DFT results

cubic InP (No. 216), In_{P} center, overall spin moment 0 μB when the defect charge is +4, 1 μB when it is +3 | HISS (remark: one charge is never the lowest (negative U); the carrier changes its orbital on the way; such barriers missed their lab check, and real ones can be far lower) | non-radiative electron-capture barrier by Marcus theory, starting from charge state +4 0.20 eV | classical barrier to hole trapping by the defect in charge state +3, from configuration-coordinate curves 0.01 eV | non-radiative hole-capture barrier by Marcus theory, starting from charge state +3 0.00 eV
β-Ga₂O₃ (No. 12), V_{O}–C_{O} pair, at O sites with 4 Ga neighbors (average 2.01 Å) and 3 Ga neighbors (average 1.87 Å), spin moment 0 μB in the +2 charge state and 1 μB in the +1 charge state, with the +1 charge state in a metastable structure | DFT (r2SCAN) (remark: one charge is never the lowest (negative U); one vibration describes it poorly; the host also self-traps holes; from an extrapolated curve; such barriers missed their lab check, and real ones can be far lower) | non-radiative hole-capture barrier by Marcus theory, starting from charge state +1 0.04 eV
cubic GaP, Rh_{Ga} center, overall spin moment 3 μB when the defect charge is -1, 2 μB when it is -2 | DD-r2SCAN (remark: such barriers missed their lab check, and real ones can be far lower) | non-radiative electron-capture barrier by Marcus theory, starting from charge state -1 0.14 eV
C (Fd-3m), Li on C's site, net spin 2 μB at charge +1 and 3 μB at charge 0 | HISS (remark: the spin is unsure; such barriers missed their lab check, and real ones can be far lower) | non-radiative hole-capture barrier by Marcus theory, starting from charge state 0 1.85 eV
monoclinic ZrO₂, Ba_{Zr} center, overall spin moment 1 μB when the defect charge is +1, 0 μB when it is 0 | hybrid DFT (HSE06) (remark: the same atoms are lower as another defect; from an extrapolated curve; such barriers missed their lab check, and real ones can be far lower) | non-radiative electron-capture barrier by Marcus theory, starting from charge state +1 2.11 eV
diamond-cubic Ge (No. 227), S_{Ge}–Al_{Ge} pair, overall spin moment 0 μB when the defect charge is +1, 1 μB when it is 0 | DD-r2SCAN (remark: depends on the cell's size; such barriers missed their lab check, and real ones can be far lower) | non-radiative electron-capture barrier by Marcus theory, starting from charge state +1 0.32 eV | classical barrier to hole trapping by the defect in charge state 0, from configuration-coordinate curves 0.66 eV | non-radiative hole-capture barrier by Marcus theory, starting from charge state 0 1.06 eV
bixbyite In₂O₃ (No. 206), Cd_{In} center, In site type: 6 × O at mean 2.19 Å, spin polarization 1 μB at q = 0 and 0 μB at q = -1 | DFT (r2SCAN) (remark: from an extrapolated curve; such barriers missed their lab check, and real ones can be far lower) | non-radiative electron-capture barrier by Marcus theory, starting from charge state 0 0.20 eV
diamond cubic Si, Siᵢ–Bi_{Si} pair, spin magnetic moments of 1 and 0 μB in charge states +2 and +1, respectively, metastable in charge state +1 | DD-r2SCAN (remark: one charge is never the lowest (negative U); it has rearranged away from the named sites; the pair isn't bound at some charges; such barriers missed their lab check, and real ones can be far lower) | non-radiative electron-capture barrier by Marcus theory, starting from charge state +2 0.26 eV | non-radiative hole-capture barrier by Marcus theory, starting from charge state +1 0.03 eV
wurtzite GaN (P63mc), Ca on Ga's site next to a vacancy of Ga, net spin 2 μB at charge +2 and 1 μB at charge +1 | hybrid DFT (HSE06) (remark: the same atoms are lower as another defect; other motions may carry the capture; the carrier moves to other atoms on the way, and a lower barrier may exist; such barriers missed their lab check, and real ones can be far lower) | non-radiative electron-capture barrier by Marcus theory, starting from charge state +2 1.80 eV
4H-SiC, V_{Si}–B_{C} pair, Si at the h site, C at the k site, total moment 1 μB for q = 0 and 2 μB for q = -1, metastable geometry for q = 0 | DD-r2SCAN (remark: the same atoms are lower as another defect; may be a broken-symmetry spin state; such barriers missed their lab check, and real ones can be far lower) | non-radiative hole-capture barrier by Marcus theory, starting from charge state -1 0.85 eV
cubic Y₂O₃, Si_{Y} center, Y site with 6 O ligands, mean bond length 2.28 Å, net spin moment 0 μB when the charge is -1 and 1 μB when it is -2, metastable geometry at charge -2 | DD-r2SCAN (remark: it has rearranged away from the named sites; from an extrapolated curve; such barriers missed their lab check, and real ones can be far lower) | non-radiative electron-capture barrier by Marcus theory, starting from charge state -1 0.12 eV
Si2N2O (Cmc21), Mn on Si's site, net spin 2 μB at charge +1 and 3 μB at charge 0 | DFT (r2SCAN) (remark: such barriers missed their lab check, and real ones can be far lower) | non-radiative hole-capture barrier by Marcus theory, starting from charge state 0 0.00 eV